hydrogen adatom on CH2CHCH2-precovered ruthenium (0001) (2.9 × 10¹⁴ CH2CHCH2 per cm²), 1.02 nm² cell; rev-vdW-DF2; nearest-neighbour H_ads–Ru_surf distance: 1.85 Å